Simulation summary

| formula | symmetry | system | method | remark | result |
|---|---|---|---|---|---|
| W at the Σ7 (21-30)[0001] symmetric tilt grain boundary in hcp Ru | - | one solute atom per 0.61 nm² | PBEsol | only its sign in r2SCAN was checked against measurements; the host has moments that may be an artifact | Rice-Wang change in work of separation per solute atom, solute left in its as-cleaved position (negative if embrittling) 0.37 eV |
| O-covered Ir(111) (0.25 ML, fcc sites, 2×2) | - | Co atom (in C6H5CoO; bonded to 6 C, and to 2 Ir of the surface) of reacted CoCp(CO)2 (split into C6H5CoO (on Ir) and CO (on Ir)), coverage 0.98 per nm² | RPBE ΔSCF on r2SCAN+rVV10 geometries | not checked against measurements; other products may be lower; less sure for a transition metal in a compound | core-level Co 2p3/2 binding-energy shift (relative to Co bonded to 7 C in gaseous CoCp(CO)2, after adding the adsorbate-free surface's work function) -2.00 eV |
| exit-channel complex of the gas-phase RuCl2(CO)3 + Si2H6 → RuHCl(CO)3 + SiH3SiH2Cl ligand exchange | - | singlet | ωB97X-D3(BJ) | - | entropy difference ΔS vs. free reactants (298 K, 1 bar) -164.5 J/(mol K); net Hirshfeld charge on the first reactant moiety -0.01 e |
| ferroelectric LiNbO3 | R3c | interstitial Zn | r2SCAN | the guest may have taken a host atom's site | Zn–O nearest-neighbour bond length for charge +2 1.97 Å |
| CH3CH(C)CH3 adsorbed on Al-terminated γ-TiAl(110) | - | - | optB88-vdW//rev-vdW-DF2 | the same calculation in rev-vdW-DF2 missed its lab check | formation energy with CH4(g) and H2(g) as reference states 2.53 eV |
| α-quartz SiO2 | P3_221 | iron replacing silicon (FeSi) | r2SCAN | - | number of unpaired electrons in the +1 charge state 3; number of unpaired electrons in the 0 charge state 4; number of unpaired electrons in the -1 charge state 5; number of unpaired electrons in the -2 charge state 4; local magnetic moment on the Fe atom in charge state +1, within its PAW sphere 2.43 μB; local magnetic moment on the Fe atom in charge state 0, within its PAW sphere 3.30 μB |
| beta-Si3N4 | - | potassium diffusing interstitially, path: the lowest for long-range travel along one line, charge +1 | HSE06 | not checked against measurements | migration barrier Em 0.09 eV; migration volume (positive if pressure raises the barrier) 0.1 Å^3; slope of migration energy vs. tensile biaxial strain in the (001) plane -14 meV/%; slope of the hopping barrier versus tensile strain for uniaxial loading along [100] -4 meV/% |
| SiH2F2 adsorbed on Mo(321) | - | - | RPBE//rev-vdW-DF2 | the same calculation in rev-vdW-DF2 missed its lab check; some starts fell apart, so it may be short-lived | surface binding energy of the adsorbate, Eb (negative if bound) -1.35 eV; E_form (ref. HF(g), SiH4(g), H2(g)) -3.57 eV |
| one Al solute atom at a substitutional site 4.0 Å under the FM Ni(111) surface | - | - | rev-vdW-DF2 | this method missed its lab check on pure metals | E_sub (Al from Al(s), Ni to FM Ni(s)) -1.53 eV |
| H adatom on Si-terminated CoSi2(111) | - | - | RPBE//rev-vdW-DF2 | the same calculation in rev-vdW-DF2 missed its lab check | formation energy relative to H2(g) -0.27 eV |
| dissociation of adsorbed SiH2F2 into SiH2F* and F* on Si-terminated t-WSi2(112) (tetragonal) | - | - | RPBE//rev-vdW-DF2 | not checked against measurements | reaction energy for separately adsorbed reactants and products -0.97 eV |
| amorphous In-Ga-Zn-O (In:Ga:Zn = 4:2:3) | - | O atom (bonded to 2 In and 2 Zn; 3.03 Å from the defect) at an O vacancy holding one H (charge +1; as H on metal; the missing O was bonded to 1 In, 1 Ga and 2 Zn; nearest metals Zn at 1.9 Å, Zn at 2.0 Å, Ga at 2.9 Å, Ga at 3.0 Å and In at 3.7 Å) | LAK on r2SCAN geometries | such values missed their lab check; a learned potential made the glass; includes a lasting rearrangement of the glass | ¹⁷O quadrupole coupling C_Q (eQV_zz/h) 2.58 MHz |
| gaseous NH2F⁻ | - | doublet, in loosely held pieces, anion of: fluoroamine | ωB97X-D3(BJ) | - | maximum Hirshfeld atomic spin population for H 0.05; Hirshfeld atomic spin population of fluorine 0.01 |
| free-standing (100) slab of antipolar orthorhombic (Pbca) ZrO2 with 3 cation layers | - | indexed on a 10.1 × 5.3 × 5.1 Å cell, bare | HSE06 on r2SCAN+rVV10 geometries | not checked against measurements; it may have no barrier to the lower form; only metastable; the k-mesh can miss a band edge | ionisation energy on the higher-vacuum-level side 8.09 eV; surface ionization potential on the side where the vacuum level lies lower 7.72 eV; electron affinity of the surface with the higher vacuum level 3.30 eV; EA (lower-vacuum-level face) 2.93 eV; theoretical band-gap energy (counting any surface states) 4.8 eV |
| first-order saddle point along the gas-phase silylation pathway from SiH(CH3)3 + Si2H6 to CH3SiH(CH3)SiH3 + SiH3CH3 | - | singlet path | ωB97X-D3(BJ) | - | Si-C distance (breaking bond) 2.33 Å; breaking-bond Si-C MBO 0.40; r_Si–Si (bond being broken) 2.46 Å; breaking-bond Si-Si bond order (Mayer) 0.60; forming Si-Si bond distance 2.67 Å; MBO of the forming Si–Si bond 0.39 |
| bare (100) face of TiN | - | surface Ti atom (bonded to 5 N, and to Cl of the adsorbate; 0.1 Å below the adsorbate-free surface's top heavy atom; one of 4 alike) beside intact adsorbed SiCl4, coverage 0.86 per nm² | r2SCAN ΔSCF on r2SCAN+rVV10 geometries | its lab check passed, but had no case like this; its calibration, in a metal, may not carry over; at best metastable, as a reacted form is lower | Ti 2p3/2 core-level binding energy relative to EF (calibrated against one experimental peak) 454.75 eV |
| alpha-Al2O3 | R-3c | carbon replacing aluminum (CAl), charge +1, atom: O with 1 C at 1.30 Å and 1 Al at 2.01 Å, 1.3 Å from the defect | HSE06 ΔSCF on r2SCAN geometries | such values missed their lab check | O 1s core-level shift relative to the perfect crystal 2.85 eV |
| bare Cu(111) | - | reaction Hf(NMe2)4 → C8H23HfN4* + H* (by C-H scission; Hf(NMe2)4 = tetrakis(dimethylamido)hafnium) at a full inhibitor layer of ethanethiol (bound by EtSH → C2H5S* + ½ H2; 6.1 per nm²), less one molecule per cell,, 1.48 nm² cell, gas at 10 Pa | transition-state theory on optB88-vdW//r2SCAN+rVV10 | not checked against measurements; an unconfirmed saddle; with estimated vibrations | Arrhenius activation energy Ea with the adsorbed state as initial state, T = 250 °C 1.37 eV; lg(k/s⁻¹) for the reaction starting from the adsorbed state, 250 °C -3.3; log10 of the reaction probability at 250 °C -14.3 |
| Zr at the Cu/TiN coincidence phase boundary with (111) planes facing each other and Ti-terminated TiN | - | one solute atom per 0.66 nm², matched at 4:3 surface cells, rotated by 30°, TiN strained by -2.4% and -2.4% | PBEsol | not checked against measurements; an idealized interface, with no sites tried inside the TiN | minimum segregation energy over all sites, relative to a substitutional site in bulk Cu (negative if bound) -0.11 eV |
| adsorbed SiF layer on the Si-terminated (210) surface of TiSi (lattice constants b < c < a) | - | 0.97 nm² cell | r2SCAN+rVV10//rev-vdW-DF2 | not checked against measurements; at best metastable in rev-vdW-DF2 | mean energy of formation per adspecies at a surface density of 14.4 nm⁻², relative to HF(g), SiH4(g) and H2(g) -1.15 eV |
| the gas-phase dissociation AsOI2 → AsOI + I | - | - | PBE0-D3(BJ)//ωB97X-D3(BJ) | not checked against measurements | dissociation energy at 0 K 0.65 eV |
| AA-stacked bilayer WS2 (parallel, AbA AbA) | - | at -4% biaxial strain, sites lettered from the bottom, anions in capitals | optB86b-vdW | not checked against measurements; sensitive to the choice of valence shells | relative energy with respect to AbA BcB stacking 56.47 meV per unit cell; distance from the top atomic plane of the lower layer to the bottom atomic plane of the upper layer 3.646 Å |
| H/Si(110) at a coverage of one H on every top-layer Si atom | - | etch step (*Si)SiH3 + H(g) → *Si• + SiH4(g) (H• breaking the last Si-Si back bond; once the site has reacted with 2 H2), 1.25 nm² cell | RPBE//r2SCAN+rVV10 | r2SCAN+rVV10 missed its lab check on barriers; no saddle was found; semilocal DFT tends to lower or remove radicals' barriers | overall Ea (max. rise from any state to a later one, incl. desorption) 0.00 eV |
| SnO2 (P42/mnm) with Ge on 6.25% of the Sn sites (1.7×10²¹ cm⁻³) | - | periodic array of neutral dopants, at the undoped r2SCAN lattice, no spin-orbit coupling | TASK on r2SCAN geometries | not checked against measurements | free carriers per dopant in the host bands 0.00 |
| reaction CH2C* → CH2* + C* on MnP-type RhSi(011) | - | - | non-spin-polarized r2SCAN+rVV10//rev-vdW-DF2 in VASP | the same calculation in rev-vdW-DF2 missed its lab check; these minima needn't be the lowest | forward reaction barrier relative to the local minimum directly before the TS 1.448 eV; reverse activation energy relative to the adjacent product-side local minimum 0.191 eV |
| gas-phase reaction Ba(acnac)2 → Ba(acnac) + acnac | - | acnac: 4-methylamino-3-penten-2-onato | a collision-limit estimate on ωB97M-V//PBE0-D3(BJ) | not checked against measurements | upper-bound log10 k(p→∞) at 200 °C, with k in s⁻¹ -27.2; upper-bound log10 k(p→∞) at 300 °C, with k in s⁻¹ -18.9; upper-bound log10 k(p→∞) at 400 °C, with k in s⁻¹ -13.1 |
| Al3Ir | P6_3/mmc | iridium antisite on the aluminum site (IrAl), the 2b Al site | r2SCAN + defect scattering theory | not checked against measurements; the lattice has imaginary phonons in one or more functionals | direction-averaged residual resistivity per atomic percent in the dilute limit 115 μΩ cm per at.%; a-axis residual resistivity per atomic percent in the dilute limit 118 μΩ cm per at.%; specific residual resistivity along the c axis (dilute limit) 109 μΩ cm per at.% |
| amorphous In2O3 | - | O atom (bonded to 3 In; 3.33 Å from the defect) at an O vacancy holding one H (charge +1; as H on metal; the missing O was bonded to 4 In; nearest metals In at 2.0 Å, In at 2.5 Å, In at 2.6 Å, In at 3.0 Å and In at 3.7 Å) | r2SCAN | not checked against measurements; a learned potential made the glass; without the cell's charged background, about 0.2 eV higher per unit of positive charge; with the core hole its sign may differ | initial-state ΔBE(O 1s) vs. the O mean in the defect-free film -0.40 eV; defect-induced initial-state shift in the O 1s binding energy of the same atom 0.09 eV |
| P substituting for Al at the coincidence interface of NiAl(110) with Si-terminated 3C-SiC(111) | - | substituting on the most open Al site, one solute atom per 1.16 nm², matched at 10:14 surface cells, rotated by 10.9°, SiC strained by 1.4% and -0.6% | r2SCAN | not checked against measurements; an idealized interface, with no sites tried inside the SiC | segregation energy relative to a substitutional site in bulk NiAl (negative = favorable segregation) -1.18 eV |
| gaseous ZnMe(O2CH) | - | name: (formato)(methyl)zinc | binary-encounter-Bethe (BEB) theory on Hartree-Fock orbitals with an ωB97M-V threshold | not checked against measurements | total ionization cross section at an incident electron energy of 100 eV 9.74 Å²; total ionization cross section at an incident electron energy of 200 eV 8.45 Å²; total ionization cross section at an incident electron energy of 500 eV 5.47 Å²; total ionization cross section at an incident electron energy of 1000 eV 3.49 Å² |
| O_i in a-InGaZnO4 (quench rate 270 K/ps) | - | at a site where it rests at charge 0 as a peroxide ion, with O bonded to Zn at 1.94 Å, Zn at 1.98 Å, and O bonded to Zn at 1.93 Å, In at 2.15 Å | HSE06 (relaxed in HSE06) | a learned potential made the glass; not checked against measurements, and a related check on crystals missed; one site in one model | (0/-) defect level below the bottom of the conduction band 0.69 eV; (-/2-) defect level below the bottom of the conduction band 0.77 eV; (0/2-) defect level above the top of the valence band 1.70 eV; (0/-) defect level above the top of the valence band 1.74 eV; (-/2-) defect level above the top of the valence band 1.66 eV |
| clean AlAs(110) | - | reaction SiH4(g) → SiH3* + H* (dissociative adsorption; SiH3 goes to the As atom and H to the Al atom) at two bonded surface atoms (bare Al and bare As), 1.36 nm² cell | rev-vdW-DF2//r2SCAN+rVV10 | not checked against measurements | energy change on reactant adsorption (adsorbed minus separated) -0.40 eV; energy change on forming the product from the separated reactants -0.68 eV |